Calculated properties

At the rev-vdW-DF2 level, the elementary step H₂* → 2 H* on the Si-terminated (112) surface of tetragonal WSi₂ bearing 12.1 preadsorbed O per nm² (slab cell with a surface area of 1.24 nm²) (remark: this method missed its lab check on clean surfaces' barriers; the surface itself rearranges; the barrier may be too high, as the path starts above the reactants' lowest state; the layer rearranges into a higher form than its reference, and a lower one may exist; may include a further rebuilding of the surface) shows an ETS − EIS, with the adsorbed reactant as initial state of 0.92 eV. According to r2SCAN on HSE06 geometries, a substitutional C impurity at the P site adjacent to a substitutional C impurity at the P site (C_P–C_P) in zinc-blende indium monophosphide (space group F4̄3m, No. 216) (charge +1, spin 1/2, about Cs symmetry, nucleus: C with 1 C at 1.26 Å and 1 In at 2.35 Å, part of the defect, 4.14 Å from the atom with the most spin) (remark: this charge is never the stable one; in a test radical the isotropic part was over 25% off the all-electron value) has an isotropic ¹³C hyperfine coupling constant of -5.32 MHz and an anisotropic ¹³C HFC A_aniso (A∥ = A_iso + 2A_aniso) of 0.13 MHz. According to r2SCAN meta-GGA, an ordered substitutional alloy with As occupying 1/16 of the Ge sites in germanium (Ge) (space group Fd3̄m, No. 227) (charge-neutral Ge₁₅As cell with F4̄3m symmetry, sheared on the (111) plane in the [112̄] direction, remaining stresses relaxed to zero) has a bond length d of the most stretched Ge–Ge pair at a shear strain of 35% of 2.546 Å, a bond length d of the most stretched Ge–Ge pair at a shear strain of 38.5% of 2.557 Å and a bond length d of the most stretched Ge–Ge pair at a shear strain of 42% of 2.569 Å. At the r2SCAN+rVV10 level, a lone Au atom adsorbed on Rh(111) with both in-plane lattice constants expanded by 1.5% (remark: not checked against measurements; the slab's magnetism may be an artefact) shows an activation energy for adatom hopping along the easiest direction of 0.135 eV.